Calculated properties

formula	theory	remark	insulator density [g/cm³]	insulator's optical permittivity
amorphous La0.6Si0.4O1.46N0.16 on 4H-SiC	r2SCAN	a learned potential made the glass	4.96	3.58